{"compound": "Si(100)-(2×1) with a monolayer of hydrogen (one H on every dimerized Si)", "system": "reaction Si-H* + SiH2(NMe2)2 → Si-SiH2(NMe2)* + HNMe2 (ligand exchange on a hydrogen-ended surface), 1.18 nm² cell", "method": "rev-vdW-DF2//r2SCAN+rVV10", "remark": "not checked against measurements", "ΔE_ads of the pre-reaction complex (negative when bound) [eV]": -0.53, "ΔE from infinitely separated reactants to infinitely separated products [eV]": 0.17}
{"compound": "reaction Rh(hfac)(CO)2* → Rh(CF3C(O)CC(CF3)O)(CO)2* + H* on Rh(211) precovered with 5.6 Al per nm²", "system": "1.78 nm² cell, hfac: hexafluoroacetylacetonate", "method": "RPBE//rev-vdW-DF2", "remark": "the barrier may be too low, as DFT didn't follow the whole path", "apparent activation barrier, referenced to the gas-phase reactant [eV]": -0.27}
{"compound": "amorphous Al2O3 between TiN(001) electrodes", "system": "O atom (bonded to 3 Al at 1.73 to 1.82 Å; 2.6 Å from the defect's centre; 3.7 Å into the amorphous Al2O3 from the electrode's outer plane) at N on O's site (2.1 Å into the amorphous Al2O3 from the electrode's outer plane) in a stack", "method": "r2SCAN ΔSCF", "remark": "atoms' shifts narrowly missed their lab check; one small model of the interface; the stack has a lower, rebuilt form", "O 1s CLS vs. the same atom with the defect absent [eV]": -0.44}
{"compound": "Ir", "space_group": "Fm-3m", "system": "random distribution of I on the Ir sublattice, defect-to-lattice-site ratio 5.8:100, frozen ions, orientationally averaged", "method": "LDA + Kubo-Greenwood on PBEsol geometries", "residual electrical resistivity [μΩ cm]": 29.8, "specific residual resistivity of the defects ρ0/c [μΩ cm per % of sites]": 5.2}